We ran r2SCAN+rVV10 on I41/amd MoB(001) on P-6m2 WC(10-10) and found that its separation work is 4.96 J/m², its shortest nearest-neighbour distance across the interface is 1.63 Å and its contact potential difference Φ(MoB) − Φ(WC) is -0.775 eV. We ran r2SCAN+rVV10 with HSE06 band edges on Fm-3m Al(100) on R-3m Ca2AsI(10-14) (remark: this method failed a lab check: a barrier's change between two metals on one substrate) and found that its n-type Schottky barrier is 0.791 eV and its p-type Schottky barrier is 1.31 eV. We ran r2SCAN+rVV10 with HSE06 band edges on a HfO2(001) [Pbca]/Zr3GeO8(001) junction and found that its barrier height for holes going from HfO2 to Zr3GeO8 is 0.0515 eV and its barrier height for electrons going from Zr3GeO8 to HfO2 is 0.346 eV. When PtSn(10-11) on top of CoO(100) is calculated with r2SCAN+rVV10, the shortest nearest-neighbour distance across the interface is 2.20 Å and the interface dipole potential is 1.09 eV. When P21212 Pd7Se4(010) on P63/mmc Ru(0001) is calculated with r2SCAN+rVV10, the separation work is 3.00 J/m², the shortest nearest-neighbour distance across the interface is 2.41 Å and the contact potential difference Φ(Pd7Se4) − Φ(Ru) is 0.0543 eV. When a (111)-oriented surface of FeSi-type ruthenium monosilicide is calculated with r2SCAN meta-GGA (remark: may be polar), the γ_surf is 2.5 J/m². We ran r2SCAN+rVV10 on Fm-3m SrS(100) on Pmc21 AlGaN2(010) [wurtzite (10-10)] and found that its separation work is 0.766 J/m², its shortest nearest-neighbour distance across the interface is 2.44 Å and its interface dipole potential is -1.40 eV. We ran r2SCAN+rVV10 on zinc-blende BN(111)B on top of PbCl2(001) and found that its separation work is 0.763 J/m², its shortest nearest-neighbour distance across the interface is 1.82 Å and its interface dipole potential is 1.02 eV. When P63/mmc MoTe2(0001) on P-3m1 CaZn2As2(0001) is calculated with r2SCAN+rVV10, the separation work is 0.376 J/m², the shortest nearest-neighbour distance across the interface is 3.01 Å and the interface dipole potential is -0.299 eV. When P-3m1 SrMg2Bi2(10-11) on Fm-3m Xe(111) is calculated with r2SCAN+rVV10, the separation work is 0.141 J/m², the shortest nearest-neighbour distance across the interface is 3.61 Å and the interface dipole potential is 0.276 eV. When F-43m BeTe(100) on P212121 BaGeO3(001) is calculated with r2SCAN+rVV10, the separation work is 1.25 J/m², the shortest nearest-neighbour distance across the interface is 1.52 Å and the interface dipole potential is 2.79 eV. We ran r2SCAN+rVV10 on TiGa3(101) on top of MgTe2O5(010) (remark: this method failed a lab check: work of separation) and found that its separation work is 2.01 J/m². We ran r2SCAN+rVV10 on the In(101)–lithiophosphate-structured Li3PO4(110) interface and found that its equilibrium interface separation deq is 2.70 Å. We ran a dielectric-dependent hybrid with spin–orbit coupling on the KTaO3–Y0.5La0.5ScO3 heterointerface (substrate: LaScO3(001)) and found that its barrier height for holes going from KTaO3 to Y0.5La0.5ScO3 is 0.0552 eV, its calculated energy gap of KTaO3 is 3.65 eV and its calculated energy gap of Y0.5La0.5ScO3 is 6.18 eV. We ran r2SCAN+rVV10 on the CH/BiOI vdW heterojunction (remark: unreliable, as it has next to no gap) and found that its binding energy Eb is 12.0 meV/Å^2, its interface spacing is 2.96 Å and its interface dipole energy is -0.333 eV. We ran r2SCAN+rVV10 with HSE06 band edges on a CaMg2N2(10-11)/CuInSe2(110) junction and found that its barrier height for holes going from CaMg2N2 to CuInSe2 is -0.529 eV and its barrier height for electrons going from CuInSe2 to CaMg2N2 is 2.04 eV. When Cr3Si(100) on top of TbN(100) is calculated with r2SCAN+rVV10 (remark: this method failed a lab check: work of separation), the separation work is 2.47 J/m². When P-3m1 La2O2Se(01-11) on Fd-3m Ge(100), fit 2 is calculated with r2SCAN+rVV10 with HSE06 band edges, the barrier height for holes going from La2O2Se to Ge is -2.27 eV and the barrier height for electrons going from Ge to La2O2Se is 0.315 eV. We ran r2SCAN+rVV10 with HSE06 band edges on the MoP(10-10)/ZnGa2S4(100) interface (remark: this method failed a lab check: a barrier's change between two metals on one substrate) and found that its n-type Schottky barrier is 1.67 eV and its p-type Schottky barrier is 1.90 eV. We ran r2SCAN+rVV10 with HSE06 band edges on the Cu(111)–β-NaFeO2-structured LiGaO2(010) interface and found that its n-type Schottky barrier is 1.73 eV. When a Cu2CdSnS4(103)/CuGaSe2(103) junction is calculated with r2SCAN+rVV10 with HSE06 band edges, the barrier height for holes going from Cu2CdSnS4 to CuGaSe2 is -0.242 eV and the barrier height for electrons going from CuGaSe2 to Cu2CdSnS4 is -0.536 eV. When the Co(0001)/single-layer HfSe2 junction is calculated with r2SCAN+rVV10, the work per unit area to rigidly separate the interface is 1.04 J/m², the interfacial separation d_int is 2.32 Å, the WF of the contact is 5.11 eV and the shift of the vacuum level caused by the 2D overlayer is -0.307 eV. When the In0.5Al0.125Ga0.375As0.125Sb0.875–In0.875Al0.125As0.125Sb0.875 heterointerface (substrate: In0.5Al0.125Ga0.375As0.125Sb0.875(001)) is calculated with HSE06 with spin–orbit coupling, the barrier height for electrons going from In0.5Al0.125Ga0.375As0.125Sb0.875 to In0.875Al0.125As0.125Sb0.875 is -0.0226 eV, the barrier height for holes going from In0.5Al0.125Ga0.375As0.125Sb0.875 to In0.875Al0.125As0.125Sb0.875 is -0.118 eV, the calculated energy gap of In0.5Al0.125Ga0.375As0.125Sb0.875 is 0.389 eV and the calculated energy gap of In0.875Al0.125As0.125Sb0.875 is 0.248 eV. We ran HSE06 with r2SCAN's spin-orbit shift on the CdBr2/BiOBr vdW heterojunction and found that its calculated energy gap of BiOBr is 3.08 eV and its calculated energy gap of CdBr2 is 4.38 eV.